Calculated properties

At the r²SCAN level, BaSi₆N₈ [Imm2, No. 44] shows a static permittivity of 10.7.

According to r²SCAN and r²SCAN+rVV10, TlPrTe₂ [R-3m, No. 166] has a static permittivity of 20.5.